{"formula": "Mo", "sg": "Im-3m, #229", "case": "brittle cleavage along a (100) sheet of Re solutes occupying Mo lattice sites, 2.52 Re per nm² or 1 per 4 primitive cells of the plane, neutral cell, cut between atomic planes 1.58 Å apart", "xc": "RPBE on rescaled r²SCAN geometries", "remark": "not checked against measurements; may be of another magnetic state", "relaxed work of separation (both faces together) [J/m²]": 5.98}